Computed values

α-cristobalite SiO2(101) with a single-silanol density of 4.9 nm⁻², band of the O-H stretch of OH bonded to Hf and Si (one mode per cell) at the reacting site before the step O-Hf(OMe)3* + H2S → O-Hf(OMe)2(SH)* + MeOH (earlier: Hf(OMe)4 monomer binds at O-H and loses OMe as MeOH), 1.6 nm² cell | PBEsol | ⟨d⟩ of the stretching bonds 0.985 Å
OH-covered monoclinic HfO2(-111) (2.3 terminal OH nm⁻², 2.3 bridging OH nm⁻²), band of the C-H stretch of CH3 bonded to C (the lower in wavenumber of 2 such; one mode per cell) at the reacting site after the step O-H* + AlEt3 → O-AlEt2* + C2H6, 1.3 nm² cell | PBEsol (remark: the product may have lower forms) | ⟨d⟩ of the stretching bonds 1.113 Å
β-Si3N4(0001) with NH2 and NH coverages of 6.0 and 6.0 nm⁻², band of the antisymmetric N-H stretch of weakly hydrogen-bonded NH2 bonded to Si (2 modes per cell) at the reacting site after the step N-H* + HfBr4 → N-HfBr3* + HBr, 1.5 nm² cell | r2SCAN+rVV10 (remark: the product may have lower forms) | ⟨d⟩ of the stretching bonds 1.012 Å | bond-projected interatomic force constant in Cartesian coordinates 41.5 eV/Å² | length of the H···Br hydrogen bond 2.73 Å
pristine Si(001)(2×1), band of the Sn-H stretch of SnH bonded to three Si (one mode per cell) at the reacting site after the step AsH3(g) → AsH2* + H* (at the two atoms of one dimer (bare Si and bare Sn)), 2.4 nm² cell | r2SCAN+rVV10 (remark: the product may have lower forms) | ⟨d⟩ of the stretching bonds 1.715 Å | bond-projected interatomic force constant in Cartesian coordinates 12.4 eV/Å²
hydroxylated α-Al2O3(0001), with 15.3 bridging OH per nm², band of the Al-O stretch of OH bonded to two Al (3 modes per cell) at the reacting site after the step O-H* + HfCl4 → O-HfCl3* + HCl, 1.4 nm² cell | r2SCAN+rVV10 (remark: the product may have lower forms) | ⟨d⟩ of the stretching bonds 1.800 Å | bond-projected interatomic force constant in Cartesian coordinates 11.9 eV/Å²
a-InGaZnO4 with 6.9 surface OH sites per nm², band of the O-H stretch of hydrogen-bonded OH bonded to Ga and In (the higher in wavenumber of 2 such; one mode per cell) at the reacting site after the step O-H* + MoO2Cl2 → O-MoO2Cl* + HCl, 1.2 nm² cell | PBEsol (remark: one small patch, and a learned potential made the glass; the product may have lower forms) | ⟨d⟩ of the stretching bonds 1.001 Å